1. HfO₂ (hafnium oxide) (Pca2₁, #29), complex of a Mg dopant on a Hf site and a C dopant on an O site, charge +1, spin 1/2, on the O site with 3 Hf at a mean 2.10 Å, about C1 symmetry, nucleus: O with 1 C at 1.41 Å, 2 Hf at 2.16 to 2.32 Å and 1 Mg at 2.34 Å, 1.41 Å from the atom with the most spin: DD-PBE0 on HSE06 geometries (remark: the electron may be partly the host's own) isotropic hyperfine interaction with the oxygen-17 nucleus -11.9 MHz, electron–nuclear dipolar coupling constant T for ¹⁷O (A∥ = A_iso + 2T) -14.0 MHz, electric quadrupole interaction constant eQV_zz/h of O-17 -7.73 MHz, site spin magnetisation (Voronoi-cell integration) 0.081 electrons
2. monoclinic ZrO2 (P21/c), Mn on Zr's site, charge -1, spin 2, about C1 symmetry, nucleus: O with 1 Mn at 1.89 Å and 2 Zr at 2.06 to 2.15 Å, 1.89 Å from the atom with the most spin: HSE06 hybrid DFT isotropic hyperfine interaction with the oxygen-17 nucleus 1.38 MHz, electron–nuclear dipolar coupling constant T for ¹⁷O (A∥ = A_iso + 2T) 2.22 MHz, electric quadrupole interaction constant eQV_zz/h of O-17 -3.26 MHz, asymmetry parameter η 0.26, site spin magnetisation (Voronoi-cell integration) 0.007 electrons, spin-up minus spin-down s occupation in the atom's PAW sphere -0.001 electrons
3. theta-Al2O3 (C2/m), interstitial H next to interstitial H, charge -1, spin 1/2, about C1 symmetry, nucleus: O with 3 Al at 1.76 to 1.83 Å, 2.53 Å from the atom with the most spin: PBEsol on HSE06 geometries (remark: this charge is never the stable one) isotropic hyperfine interaction with the oxygen-17 nucleus -31.6 MHz, electron–nuclear dipolar coupling constant T for ¹⁷O (A∥ = A_iso + 2T) -6.49 MHz, electric quadrupole interaction constant eQV_zz/h of O-17 3.39 MHz, site spin magnetisation (Voronoi-cell integration) 0.041 electrons
4. HfZrO4 (Pc), C on O's site next to Sr on Hf's site, polar orthorhombic phase, Hf and Zr in alternate (001) planes, charge +1, spin 1/2, on the O site with 2 Hf and 2 Zr at a mean 2.19 Å, about C1 symmetry, nucleus: O with 1 C at 1.38 Å, 2 Hf at 2.14 to 2.56 Å and 1 Zr at 2.31 Å, 1.38 Å from the atom with the most spin: PBEsol on HSE06 geometries (remark: this charge is never the stable one) isotropic hyperfine interaction with the oxygen-17 nucleus -2.98 MHz, electron–nuclear dipolar coupling constant T for ¹⁷O (A∥ = A_iso + 2T) -14.5 MHz, electric quadrupole interaction constant eQV_zz/h of O-17 -6.19 MHz, site spin magnetisation (Voronoi-cell integration) 0.092 electrons
5. MgO (Fm-3m), Au on Mg's site, charge +2, spin 1/2, about D4h symmetry, nucleus: O with 1 Au at 2.02 Å and 5 Mg at 2.15 to 2.26 Å, 2.02 Å from the atom with the most spin, mean of 4 alike: r2SCAN on HSE06 geometries (remark: in a test radical the isotropic part was over 25% off the all-electron value) isotropic hyperfine interaction with the oxygen-17 nucleus -10.3 MHz, electron–nuclear dipolar coupling constant T for ¹⁷O (A∥ = A_iso + 2T) -5.06 MHz
6. rutile GeO2 (P42/mnm), Tc on Ge's site, charge 0, spin 3/2, about D2h symmetry, nucleus: O with 3 Ge at 1.87 to 1.92 Å, 3.46 Å from the atom with the most spin, mean of 4 alike: HSE06 hybrid DFT isotropic hyperfine interaction with the oxygen-17 nucleus -1.81 MHz, electron–nuclear dipolar coupling constant T for ¹⁷O (A∥ = A_iso + 2T) -0.30 MHz, electric quadrupole interaction constant eQV_zz/h of O-17 8.06 MHz, asymmetry parameter η 0.06, site spin magnetisation (Voronoi-cell integration) 0.005 electrons, spin-up minus spin-down s occupation in the atom's PAW sphere 0.001 electrons
7. rutile (O₂Ti), Ir dopant on a Ti site, charge +1, spin 1, about D2h symmetry, nucleus: O with 1 Ir at 1.97 Å and 2 Ti at 1.97 to 1.99 Å, 1.97 Å from the atom with the most spin, mean of 4 alike: PBEsol on HSE06 geometries isotropic hyperfine interaction with the oxygen-17 nucleus -1.69 MHz, electron–nuclear dipolar coupling constant T for ¹⁷O (A∥ = A_iso + 2T) -7.60 MHz, electric quadrupole interaction constant eQV_zz/h of O-17 -4.48 MHz, site spin magnetisation (Voronoi-cell integration) 0.097 electrons
8. low quartz (O₂Si), complex of an interstitial Cu atom and a Hf dopant on a Si site, charge 0, spin 1/2, about C1 symmetry, nucleus: O with 1 Si at 1.59 Å and 1 Hf at 1.93 Å, 4.04 Å from the atom with the most spin: DD-PBE0 on HSE06 geometries (remark: this charge is never the stable one) isotropic hyperfine interaction with the oxygen-17 nucleus -16.8 MHz, electron–nuclear dipolar coupling constant T for ¹⁷O (A∥ = A_iso + 2T) -0.93 MHz, electric quadrupole interaction constant eQV_zz/h of O-17 -2.89 MHz, site spin magnetisation (Voronoi-cell integration) 0.008 electrons
9. bixbyite In2O3 (Ia-3), Mo on In's site next to a vacancy of In, charge +1, spin 1/2, on the In site with 6 O at a mean 2.18 Å and the In site with 6 O at a mean 2.19 Å, about C1 symmetry, nucleus: O with 3 In at 2.16 to 2.30 Å, with the most spin: PBEsol on HSE06 geometries (remark: this charge is never the stable one) isotropic hyperfine interaction with the oxygen-17 nucleus -20.9 MHz, electron–nuclear dipolar coupling constant T for ¹⁷O (A∥ = A_iso + 2T) -89.8 MHz, electric quadrupole interaction constant eQV_zz/h of O-17 -8.46 MHz, site spin magnetisation (Voronoi-cell integration) 0.626 electrons
10. rutile O₂Sn (P4₂/mnm, #136), Os dopant on a Sn site, charge +1, spin 3/2, about D2h symmetry, nucleus: O with 1 Os at 1.96 Å and 2 Sn at 2.11 to 2.13 Å, 1.96 Å from the atom with the most spin, mean of 4 alike: HSE06 hybrid DFT isotropic hyperfine interaction with the oxygen-17 nucleus -2.94 MHz, electron–nuclear dipolar coupling constant T for ¹⁷O (A∥ = A_iso + 2T) -4.62 MHz, electric quadrupole interaction constant eQV_zz/h of O-17 6.14 MHz, asymmetry parameter η 0.38, site spin magnetisation (Voronoi-cell integration) 0.129 electrons, spin-up minus spin-down s occupation in the atom's PAW sphere 0.001 electrons
11. monoclinic Ga₂O₃, complex of a Sn dopant on a Ga site and a Li dopant on a Ga site, charge 0, spin 1/2, on the Ga site with 6 O at a mean 2.00 Å and the Ga site with 6 O at a mean 2.00 Å, about C1 symmetry, nucleus: O with 3 Ga at 1.84 to 1.96 Å, 2.98 Å from the atom with the most spin: PBEsol on HSE06 geometries isotropic hyperfine interaction with the oxygen-17 nucleus -5.59 MHz, electron–nuclear dipolar coupling constant T for ¹⁷O (A∥ = A_iso + 2T) -8.64 MHz, electric quadrupole interaction constant eQV_zz/h of O-17 4.18 MHz, site spin magnetisation (Voronoi-cell integration) 0.054 electrons